DFT results

r2SCAN run on indium gallium oxide (amorphous, 1 In per 2 Ga), O atom (bonded to 2 In and 1 Ga; 3.76 Å from the defect) at an O vacancy (charge 0; the missing O was bonded to 2 In and 2 Ga; nearest metals Ga at 1.5 Å, In at 1.8 Å, In at 2.2 Å, Ga at 2.5 Å and Ga at 3.7 Å) (remark: such values missed their lab check; a learned potential made the glass) finished: quadrupole coupling C_Q of ¹⁷O = 5.95 MHz, field-gradient asymmetry η = 0.26
r2SCAN run on In-Ga-Zn oxide (amorphous, 1:4:1 metal atomic ratio), O atom (bonded to 3 Ga; 3.69 Å from the defect) at an O vacancy holding two H (charge +2; as one H on metal and a hydroxyl; the missing O was bonded to 3 Ga and 1 Zn; nearest metals Ga at 1.8 Å, Ga at 2.0 Å, Ga at 2.4 Å, Zn at 2.7 Å and Ga at 3.5 Å) (remark: such values missed their lab check; a learned potential made the glass) finished: quadrupole coupling C_Q of ¹⁷O = 5.36 MHz, field-gradient asymmetry η = 0.52
r2SCAN run on In-Ga-Zn oxide (amorphous, 2:3:1 metal atomic ratio), O atom (bonded to 1 In and 2 Ga at 1.85 to 2.21 Å), defect-free, quenched sample 8 (remark: such values missed their lab check; a learned potential made the glass) finished: quadrupole coupling C_Q of ¹⁷O = 4.01 MHz, field-gradient asymmetry η = 0.85
HSE06 on r2SCAN geometries run on indium zinc oxide (amorphous, 2 In per 1 Zn), O atom (bonded to 3 In and 1 Zn; 3.63 Å from the defect) at an O vacancy (charge 0; the missing O was bonded to 1 In and 2 Zn; nearest metals Zn at 1.7 Å, In at 1.8 Å, Zn at 2.4 Å, In at 3.5 Å and In at 3.5 Å) (remark: such values missed their lab check; a learned potential made the glass; includes a lasting rearrangement of the glass) finished: quadrupole coupling C_Q of ¹⁷O = 1.81 MHz
HSE06 on r2SCAN geometries run on gallium zinc oxide (amorphous, 5 Ga per 1 Zn), O atom (bonded to 2 Ga and 1 Zn; 2.94 Å from the defect) at an O vacancy (charge +2; the missing O was bonded to 3 Ga; nearest metals Ga at 2.2 Å, Ga at 2.3 Å, Ga at 2.4 Å, Ga at 2.9 Å and Ga at 3.3 Å) (remark: such values missed their lab check; a learned potential made the glass) finished: quadrupole coupling C_Q of ¹⁷O = 5.40 MHz
LAK on r2SCAN geometries run on amorphous Ga-Zn oxide (Ga:Zn = 1:1), O atom (bonded to 1 Ga and 3 Zn; to 1 Ga and 2 Zn without the defect; 3.09 Å from the defect) at interstitial H (charge -1; as H on metal; nearest metals Zn at 1.7 Å, Ga at 1.8 Å, Zn at 3.1 Å, Zn at 3.2 Å and Ga at 3.2 Å) (remark: such values missed their lab check; a learned potential made the glass; usually not the lowest form at this charge) finished: quadrupole coupling C_Q of ¹⁷O = -3.60 MHz